Crystal  Space group  System  Method  Result
MgO3Si  R3c, no. 161  -  time-dependent r2SCAN  energy loss at the strongest EEL peak by time-dependent density functional theory 26.1 eV
LiRhS2  P-3m1, no. 164  temperature: 300, bands: hse06, carriers: holes, doping: 19  perturbation theory (r2SCAN)  electronic contribution to the dielectric constant as entered in AMSET 11.7